Calculated properties

a neutral B atom interacting with a neutral W atom in vacuum (lowest state found, impact parameter b = 0, vs. Ecm) was studied in scalar-relativistic LDA (remark: not checked against measurements), where its distance of closest approach (at 1000 eV) equals 0.4146 Å and its distance of closest approach (at 3000 eV) equals 0.2708 Å.